When Sc₆Sn₂SiTe₃ (space group No. 12) is calculated with r²SCAN, the mean distance from Si to its 6 nearest neighbours is 2.749 Å and the mean distance from Sn to its 6 nearest neighbours is 2.884 Å.